Zn2SnGeS6 (R3) was studied in PBEsol+D3 (remark: doubtful: it includes the strain energy of another functional's geometry), where its ΔE_f equals -0.62 eV atom⁻¹.
Y5Bi4Se (I4/m) was studied in WC, where its D(E) averaged from about 0.4 eV below to about 0.4 eV above E_F equals 0.271 states/eV per atom.
Within r²SCAN, S substituting for F (site 1 of 2) in Cd4OF6 (P42/nmc) (1 in 24) is found to have a net μ_spin per cell of 1 Bohr magnetons and a largest local spin magnetic moment μ_spin of 0.535 Bohr magnetons.
Within rMS-RPBEl, the Sc6IrSb2(10-10) surface (P-62m) (6.6 Å thick film) is found to have a work function φ of 3.03 eV.
Co6AlAgCu6 (Pm) was studied in PBEsol, where its D(E) averaged from about 0.4 eV below to about 0.4 eV above E_F equals 0.692 states/eV per atom, its spin polarization near E_F equals -52.76 %, its largest local spin magnetic moment μ_spin equals 1.711 Bohr magnetons and its energy relative to the composition-weighted average of Co3AgCu3 and Co3AlCu3 in their R3m forms equals -30.25 meV/atom.
Within vdW-DF-cx, Hg at the Zn position (HgZn) (site 4 of 4) in Ir3Zn7 (P-1) (1 out of 21) (remark: doubtful: it includes the strain energy of another functional's geometry) is found to have an energy of substitution of 0.94 eV.
A freestanding sheet of TiPtSe4 (C2/m) (3 layers thick) was studied in SOGGA, where its calculated direct gap E_g,dir equals 0.614 eV.
Within PET-OMAD-S (machine-learned potential), a neutral interstitial H atom (H(i)) in Zr2PdZn2 (P4/mbm) (30-atom cell, chemical potentials of the pure elements) is found to have a formation enthalpy of -0.76 eV.
Within BEEF-vdW, the (110) surface of orthorhombic NiGe (Pnma) (8.7 Å film) is found to have a work function φ of 4.67 eV.
Fe2NiAs (I4/mmm) was studied in HSE06 (remark: doubtful: it includes the strain energy of another functional's geometry), where its ΔE_f equals -0.21 eV atom⁻¹.
A neutral interstitial B atom (B(i)) in Sr5Al5Sn (P-6m2) (cell size N_atoms = 44) was studied in HSE06, where its D(E) averaged from about 0.4 eV below to about 0.4 eV above E_F equals 0.275 states/eV per atom.
Within BLYP, a neutral H interstitial in Ca2RhPd (Fm-3m) (32-atom cell) is found to have a D(E) averaged from about 0.4 eV below to about 0.4 eV above E_F of 0.408 states/eV per atom.